DFT results

1. NbMoSi(001) slab (#62), film thickness 4.0 Å: SCAN+rVV10 (remark: doubtful: it includes the strain energy of another functional's geometry) surface energy 2.81 J/m2
2. YHfCu4(110) slab (#123), film thickness 9.4 Å: AM05 (remark: doubtful: it includes the strain energy of another functional's geometry) surface energy 1.60 J/m2
3. Be2Zn3Se5 (R3m), (11-20) surface, 7.7 Å film: r2SCAN surface energy 0.38 J/m2
4. ScAu2AgGa2 (P-3m1), (11-20) surface, 4.4 Å film: PET-OMAD-S (machine-learned potential) surface energy 1.05 J/m2
5. Sr3NiAg (C2/m), (110) surface, 12.0 Å film: PBEsol surface energy 0.63 J/m2
6. Cd2ZnS2Te (Imm2), (100) surface, 4.1 Å film: HSE06 surface energy 0.23 J/m2
7. ZrTiN2 (C2/m), (010) surface, 6.2 Å film: PBEsol surface energy 2.87 J/m2
8. ZrTiB4(11-20) slab (#191), film thickness 9.3 Å: BLYP (remark: doubtful: it includes the strain energy of another functional's geometry) surface energy 2.95 J/m2
9. PtAuAg2(11-20) slab (#187), film thickness 8.4 Å: PBEsol surface energy 1.48 J/m2
10. α-Nb2C(010) slab (#62), film thickness 6.1 Å: r2SCAN surface energy 3.24 J/m2
11. Cs2AgCuBr6 (I4/mmm), (100) surface, 7.4 Å film: r2SCAN surface energy 0.17 J/m2
12. ZrTiN(001) slab (#12), film thickness 14.8 Å: PET-OMat-S (machine-learned potential) surface energy 1.63 J/m2
13. Mg2HfO4(100) slab (#12), film thickness 15.8 Å: HSE06 surface energy 0.74 J/m2
14. Hf2Al (I4/mcm), (100) surface, 16.9 Å film: r2SCAN surface energy 2.19 J/m2
15. Ba3SiO(001) slab (#62), film thickness 7.4 Å: r2SCAN surface energy 0.41 J/m2
16. Y2GaTe(001) slab (#63), film thickness 8.2 Å: r2SCAN+SOC (remark: doubtful: it includes the strain energy of another functional's geometry) surface energy 1.09 J/m2